Calculations on NaCaCoF6 in C2, No. 5 with r2SCAN+U yield an average Bader volume of Na of 8.0 Å³, an average Bader volume of Ca of 12.2 Å³, an average Bader volume of Co of 7.2 Å³ and an average Bader volume of F of 15.7 Å³.